With DFT (r2SCAN), we obtain for Zn₁₆RuY₂ (R3m) an unscreened free-carrier plasma energy ħω_p of 3.13 eV, an unscreened plasma energy (minimum over polarisation directions) of 2.92 eV, a lowest plasmon energy of 13.53 eV, a plasmonic figure of merit −ε′/ε″ at 633 nm of 0.32, a solar absorptance of an opaque sample of 35 % and a daylight transmittance of a 10 nm film of 21 %.